HSE06 run on HgBeSe₂(101) (I4̄2d, no. 122), half a plane of Se termination above Hg, from the bulk band edges finished: CBM depth below vacuum = 4.68 eV
r2SCAN+rVV10 run on W₃MoS₈(0001) (P6̄m2, no. 187), S termination above W, S, S, W, S, S and Mo, from the bulk band edges finished: CBM depth below vacuum = 4.37 eV
r2SCAN run on Ca6GaN5 (P63/mcm), (10-12) surface, ending in Ca over N, Ca and CaN, from the bulk band edges finished: CBM depth below vacuum = 1.83 eV
r2SCAN run on LiGaSi₂O₆(100) (C2/c, no. 15), O termination above LiGa, from the bulk band edges finished: CBM depth below vacuum = 3.02 eV
HSE06 run on barium selenide(111) (Pm3̄m, no. 221), half a plane of Ba termination above Se, from the bulk band edges finished: CBM depth below vacuum = 1.90 eV; vs measured: BaSe (cubic, Fm-3m): electron affinity 0.95 eV (298 K)
r2SCAN run on indium monosulfide(110) (Pnnm, no. 58), S termination above S and In, from the bulk band edges finished: CBM depth below vacuum = 4.23 eV
r2SCAN+rVV10 run on zinc tetrafluoroborate(100) (C2/c, no. 15), F termination above F and BF, from the bulk band edges finished: CBM depth below vacuum = 3.29 eV
r2SCAN run on silver monofluorophosphate(001) (C2/c, no. 15), half a plane of Ag termination above F, from the bulk band edges finished: CBM depth below vacuum = 5.15 eV
HSE06 run on barium nickel fluoride(110) (Cmc2₁, no. 36), F termination above Ni, from the bulk band edges finished: CBM depth below vacuum = 1.55 eV
HSE06 run on Sr₃AlN₃(001) (P2₁/c, no. 14), Sr termination above N, from the bulk band edges finished: CBM depth below vacuum = -0.35 eV
HSE06 run on Ge(SeO₃)₂(001) (P2₁/c, no. 14), O termination above Se, from the bulk band edges finished: CBM depth below vacuum = 3.39 eV
r2SCAN run on La₁₅GdO₂₄(001) (C2, no. 5), LaO₃ termination above 2 La, from the bulk band edges finished: CBM depth below vacuum = 0.53 eV
HSE06 run on cubic Zn₂Ti₃O₈(210), O (out of TiO) termination above O, Zn, TiO₃, Ti (out of TiO) and 3 O, from the bulk band edges finished: CBM depth below vacuum = 4.30 eV
r2SCAN+U run on Ba2CrO4 (P21/c), (010) surface, ending in half a plane of Ba2O2 over Ba, pattern: 2 of 2 that end so, from the bulk band edges finished: CBM depth below vacuum = 0.54 eV
r2SCAN+U run on FeSO4 (Pnma), (110) surface, ending in O over O, from the bulk band edges finished: CBM depth below vacuum = 3.59 eV
HSE06 run on RhSbS(210) (P2₁3, no. 198), 2 Sb termination above 2 Rh, from the bulk band edges finished: CBM depth below vacuum = 3.98 eV